Calculated properties

We ran DD-PBE0 on HSE06 geometries on a defect pair of a Ga substitutional on Zr and a N substitutional on O in monoclinic zirconium oxide (P2_1/c) (charge +1, spin 1/2, on the O site with 3 Zr at a mean 2.09 Å, about C1 symmetry, nucleus: Ga with 4 O at 1.85 to 2.17 Å and 1 N at 1.93 Å, part of the defect, 1.93 Å from the atom with the most spin) (remark: this charge is never the stable one; the isotropic part lacks core polarization) and found that its isotropic ⁶⁹Ga hyperfine coupling a is -111 MHz and its axial ⁶⁹Ga hyperfine coupling b (A∥ = a + 2b) is 2.27 MHz.